Task: estimate the rev-vdW-DF2 result for In in place of one Co atom 0.2 Å below the Al/Co-terminated CoAl(110) surface (In relaxes off the site) (remark: this method missed its lab check on pure metals).
Answer: In_Co defect formation energy with chemical potentials from gas-phase InH3 minus 3/2 H2 for In and the ferromagnetic elemental solid for Co -2.19 eV and energy of the impurity at this site relative to the same kind of site 4.1 Å deep (negative means more stable here) -3.69 eV

Q: What does r2SCAN+rVV10 on rescaled rev-vdW-DF2 geometries give for the Sb_Rh defect 4.3 Å beneath the Al/Rh-terminated (110) surface of RhAl (remark: the same calculation in rev-vdW-DF2 missed its lab check on pure metals)?
A: The E_form(Sb_Rh) with respect to SbH3(g) − 3/2 H2(g) and solid Rh is 4.04 eV.

Q: What does RPBE on rescaled rev-vdW-DF2 geometries give for the Si-terminated NiSi2(111) surface with one Si atom at 3.0 Å depth replaced by Mg (remark: the same calculation in rev-vdW-DF2 missed its lab check on pure metals)?
A: The energy to replace one silicon atom with magnesium using the elemental solids as reservoirs is -0.34 eV and the energy of the impurity at this site relative to the same kind of site 4.6 Å deep (negative means more stable here) is -0.09 eV.

Q: What does RPBE on rescaled rev-vdW-DF2 geometries give for arsenic replacing one silicon atom 4.5 Å beneath the tetragonal MoSi2(110) surface terminated by molybdenum and silicon (remark: the same calculation in rev-vdW-DF2 missed its lab check on pure metals)?
A: The E_form(As_Si) with respect to AsH3(g) − 3/2 H2(g) and solid Si is 0.51 eV.

Task: estimate the rev-vdW-DF2 result for Ge-doped stepped Rh(211) (one dopant atom on the Rh site 0.7 Å below the surface) (remark: this method missed its lab check on pure metals).
Answer: energy to replace one rhodium atom with germanium using the elemental solids as reservoirs -1.78 eV and energy of the impurity at this site relative to the same kind of site 4.5 Å deep (negative means more stable here) -1.25 eV

Task: estimate the DFT-r2SCAN result for Sb on W's site in amorphous W2N (mean over sites) (remark: not checked against measurements; a learned potential made the glass).
Answer: E_sub (vs. bulk Sb and bulk W) 1.13 eV

Q: What does rev-vdW-DF2 give for Mo in place of one Al atom 2.2 Å below the Al/Ir-terminated IrAl(110) surface (remark: this method missed its lab check on pure metals)?
A: The energy to replace one aluminum atom with molybdenum using the elemental solids as reservoirs is 2.52 eV and the energy of the impurity at this site relative to the same kind of site 4.4 Å deep (negative means more stable here) is -0.89 eV.

Q: What does BEEF-vdW on rescaled rev-vdW-DF2 geometries give for Sn in place of one Mo atom 0.7 Å below the stepped Mo(321) surface (remark: the same calculation in rev-vdW-DF2 missed its lab check on pure metals; run without spin, though it may be magnetic)?
A: The E_sub (Sn replacing Mo, solid α-Sn and solid Mo references) is -1.39 eV and the energy of the impurity at this site relative to the same kind of site 4.0 Å deep (negative means more stable here) is -2.14 eV.

Q: What does RPBE on rescaled rev-vdW-DF2 geometries give for the Cl_Ti defect 4.0 Å beneath the Al-terminated (110) surface of Al3Ti (Cl relaxes off the site) (remark: the same calculation in rev-vdW-DF2 missed its lab check on pure metals)?
A: The substitution energy of Cl for Ti (Cl referenced to gas-phase HCl minus ½ H2, Ti to solid Ti) is 3.49 eV.

Q: What does RPBE on r2SCAN geometries give for substitutional Ag on the Cu site in amorphous Cu50Ta50 (mean over sites) (remark: not checked against measurements; a learned potential made the glass; only 2 sites gave a value)?
A: The E_sub (vs. bulk Ag and bulk Cu) is 0.89 eV.

Task: estimate the r2SCAN+rVV10 on rescaled rev-vdW-DF2 geometries result for I_Ni in FM Ni(111) (site depth 2.0 Å) (remark: the same calculation in rev-vdW-DF2 missed its lab check on pure metals).
Answer: substitution energy with I referenced to HI(g) − ½ H2(g) and Ni to ferromagnetic bulk Ni 2.84 eV and energy of the impurity at this site relative to the same kind of site 4.0 Å deep (negative means more stable here) 0.16 eV

Q: What does BEEF-vdW on rescaled rev-vdW-DF2 geometries give for P in place of one Nb atom 1.2 Å below the Si-terminated NbSi2(10-12) surface (P relaxes off the site) (remark: the same calculation in rev-vdW-DF2 missed its lab check on pure metals)?
A: The E_form(P_Nb) with respect to PH3(g) − 3/2 H2(g) and solid Nb is 1.79 eV.

Task: estimate the r2SCAN+rVV10 on rescaled rev-vdW-DF2 geometries result for a single Rh-for-Ni substitution 4.0 Å under the mixed Ni–Si termination of NiSi(111) (axes b < a < c) (remark: the same calculation in rev-vdW-DF2 missed its lab check on pure metals).
Answer: ΔE for host + Rh(s) → host with Rh replacing one Ni + Ni(s, ferromagnetic) -0.52 eV

Q: What does BEEF-vdW on rescaled rev-vdW-DF2 geometries give for Sn in place of one Cu atom 3.5 Å below the Al-terminated θ-CuAl2(001) surface (remark: the same calculation in rev-vdW-DF2 missed its lab check on pure metals)?
A: The E_sub (Sn replacing Cu, solid α-Sn and solid Cu references) is 2.08 eV.

Q: What does RPBE on rescaled rev-vdW-DF2 geometries give for the Cu_Mo defect 0.6 Å beneath the Si-terminated (110) surface of Mo3Si (remark: the same calculation in rev-vdW-DF2 missed its lab check on pure metals)?
A: The energy to replace one molybdenum atom with copper using the elemental solids as reservoirs is 0.82 eV and the energy of the impurity at this site relative to the same kind of site 4.1 Å deep (negative means more stable here) is -0.88 eV.

Q: What does rev-vdW-DF2 give for a single molybdenum solute atom on a substitutional site 1.2 Å below the (110) surface of copper (remark: this method missed its lab check on pure metals)?
A: The energy to replace one copper atom with molybdenum using the elemental solids as reservoirs is 1.78 eV and the energy of the impurity at this site relative to the same kind of site 3.7 Å deep (negative means more stable here) is 0.05 eV.